Calculations on LiCuSi₂B₁₂ (C2/m, no. 12) with r²SCAN yield a formation energy from the elements of -0.1 eV atom⁻¹.